First-principles data

With DFT (PBEsol), we obtain for Al3As2Sb (Pmn21) a bulk modulus of 65 GPa.
With DFT (PBEsol), we obtain for a (11-20) slab of CrRu<sub>3</sub> (#187) (4.0-Å-thick slab) an E<sub>vac</sub> − E<sub>F</sub> of 4.47 eV.
With r2SCAN-L, we obtain for the (001) surface of LuVO4 (P2/c) (7.6 Å film) a CBM depth below vacuum of 4.80 eV.
Calculations on an As-for-Te substitution (As<sub>Te</sub>) in CsHgRbTe (#216) (1 of 8 replaced) with DFT-LDA (remark: doubtful: differences from other cells or methods may come from unequal k-meshes, smearings or other settings) yield a maximum spin magnetic moment on a single atom of 0.872 Bohr magnetons.
With WC, we obtain for a neutral Ni-on-Fe antisite defect (Ni<sub>Fe</sub>) (next to 3 Co, 4 Fe, 3 Ni and 2 Pd) in Co<sub>2</sub>Fe<sub>6</sub>Ni<sub>3</sub>Pd (#10) (24-atom supercell, elemental reference states) (remark: doubtful: it includes the strain energy of another functional's geometry) a formation energy E<sub>f</sub> of -0.16 eV.
Calculations on MnNb<sub>2</sub>Pd (#123) with BEEF-vdW yield a mean density of states in a window of roughly ±0.4 eV centred on E<sub>F</sub> of 0.868 states/eV per atom.
With DFT (PBEsol), we obtain for the (110) surface of Fe5PtPd4 (P4/mmm) (7.6 Å film) a surface formation energy of 2.27 J m⁻².
Calculations on the (010) surface of Sc3Ir2Co (Cmmm) (6.7 Å film) with DFT (PBEsol) yield an E<sub>vac</sub> − E<sub>F</sub> of 4.13 eV.